Calculated properties

| formula | symmetry | case | functional | remark | result |
|---|---|---|---|---|---|
| gas-phase dissociative ionization e⁻ + MoCpMe(CO)3 → MoCpMe(CO)2 + CO⁺ + 2 e⁻ | - | - | B2GP-PLYP-D3(BJ)//ωB97X-D3(BJ) | not checked against measurements | Eth (thermochemical, 0 K) 15.74 eV |
| amorphous HfO2 with 6.7 OH per nm² | - | Br atom (no bond to the surface; accepting 5 H bonds from O) of reacted HBr (split into Br (with no bond to the surface) and H (on O)), coverage 0.84 per nm² | r2SCAN ΔSCF on r2SCAN+rVV10 geometries | not checked against measurements; one small patch, and a learned potential made the glass; other products may be lower | Br 3d5/2 XPS chemical shift referenced to the Br atom bonded to H in the free HBr molecule -4.77 eV; initial-state component of the Br 3d5/2 binding energy shift with respect to Br bound to H in gaseous HBr -2.61 eV; final-state component ΔE_final of the Br 3d5/2 shift from Br bonded to H in HBr gas -2.16 eV |
| aqueous half-reaction [TeO2(OH)4]²⁻ + 2 H⁺ + 2 e⁻ ⇌ [TeO2(OH)2]²⁻ + 2 H2O | - | - | ωB97M-V/SMD//B3LYP-D4 with 12 explicit outer waters plus a DLPNO-CCSD(T) correction found without them | the method's mean absolute error on like measurements is 0.09 V | E° vs SHE 0.90 V |
| gas-phase DEA channel Si(NH₂)₄ + e⁻ → Si(NH₂)₃ + NH₂⁻ | - | - | r2SCAN-D4//ωB97X-D3(BJ) | not checked against measurements | Eth (thermochemical, 0 K) 4.00 eV |
| gas-phase dissociative ionization e⁻ + YH(NHMe)2 → YH(NHMe)⁺ + NHMe + 2 e⁻ | - | - | r2SCAN-D4//ωB97X-D3(BJ) | not checked against measurements | Eth (thermochemical, 0 K) 9.32 eV |
| Ru (elemental ruthenium) | #194 | - | r2SCAN + transition-state theory with r2SCAN vibrations | this method missed its lab check on diffusion in compounds, but not in pure metals | Ea of Ru net-transport diffusivity (not tracer) at 300 °C, ∥ c 5.27 eV; log10 of the mass-transport (non-tracer) diffusion coefficient of Ru along the c axis in cm²/s at 100 °C -70.8; log10 of the mass-transport (non-tracer) diffusion coefficient of Ru along the c axis in cm²/s at 300 °C -45.9; log10 of the mass-transport (non-tracer) diffusion coefficient of Ru along the c axis in cm²/s at 400 °C -39.0; pre-exponential factor of the net-transport (non-tracer) diffusion coefficient of Ru along the c axis 3 cm²/s; ΔV* for Ru diffusion ∥ c (net transport, not tracer) 0.89 atomic volumes |
| gaseous InH(NMe2)⁻ | - | singlet, anion of: (dimethylamido)hydridoindium | ωB97X-D3(BJ) | - | r(In-H) (center to ligand) 1.893 Å; In–N interatomic distance 2.150 Å; hydrogen–indium–nitrogen angle 92 ° |
| beta-trisilicon tetranitride | - | N-on-Si antisite (NSi), charge -2, spin 1/2, about C1 symmetry, nucleus: Si with 4 N at 1.72 to 1.77 Å, 2.8 Å from the atom with the most spin | HSE06 hybrid DFT | the isotropic part lacks core polarization | ²⁹Si principal hyperfine coupling constant (smallest in magnitude) -5.13 MHz; ²⁹Si A-tensor principal component of second-largest magnitude -6.13 MHz; largest-magnitude principal value of the ²⁹Si hyperfine tensor -13.1 MHz |
| B-substituted wurtzite GaN (16.7% cation-site substitution) | - | (0001)-oriented film at -2% biaxial strain, single Ga₄₀B₈N₄₈ special quasirandom structure, lowest unconstrained polarization-switching path found for 48 formula units | DFT-LDA | not checked against measurements | polarisation switching barrier 123.7 meV per formula unit |
| atomic fluorine (one atom) on a pristine freestanding monolayer h-BN nanosheet | - | - | rev-vdW-DF2 on r2SCAN+rVV10 geometries | r2SCAN+rVV10 missed the one such barrier measured; bonds of the sheet break open; the atom probably desorbs more easily than it passes; partly strain, at r2SCAN+rVV10's lattice constant | penetration barrier through the sheet from the landing site 5.49 eV |
| a-In–Ga–Zn–O with cation ratio In:Ga:Zn = 3:1:2 | - | O atom (bonded to 2 In and 1 Ga; 2.91 Å from the defect) at an O vacancy holding one H (charge -1; as H on metal; the missing O was bonded to 4 In; nearest metals In at 1.9 Å, In at 2.0 Å, In at 2.3 Å, In at 2.3 Å and Ga at 3.5 Å) | r2SCAN meta-GGA | not checked against measurements; a learned potential made the glass; metals trap two of the electrons, and in HSE06 such forms are almost never as stable as charge +1; without the cell's charged background, about 0.2 eV higher per unit of positive charge; with the core hole its sign may differ | ΔEB(O 1s, initial state) with respect to the pristine-film O average -0.41 eV; initial-state O 1s core-level binding energy shift relative to the same atom in the defect-free structure -0.06 eV |
| amorphous-phase Al₂O₃ | - | reaction Al-O + NH3 → Al-NH2 + H-O of one molecule with one Al-O bond, one representative bond of length 1.91 Å between the attacked Al (bound to 5 O) and the departing O (bound to 4 Al, at 91°, 92° and 156° to the bond) | PBE0-D3(BJ) on r2SCAN+rVV10 geometries | the same calculation in r2SCAN+rVV10 missed its lab check on reaction energies; a learned potential made the glass; other bonds change too; the search is unsure in glasses with a metal; the attacked bond doesn't fully break | energy of reaction from the separated gas molecule and glass, negative when energetically favored 2.00 eV |